{"formula": "bixbyite In2O3", "sg": "#206", "case": "Zr-Mg pair (Zr_In–Mg_In), charge 0, on the In site with 6 O at 2.18 Å and the In site with 6 O at 2.13 to 2.23 Å, atom: Zr with 6 O at 2.05 to 2.20 Å, part of the defect", "xc": "PBEsol ΔSCF on r2SCAN geometries", "remark": "such values missed their lab check, which had only other elements", "Zr 3d core-level shift with respect to Zr_In in the +1 charge state [eV]": -0.41}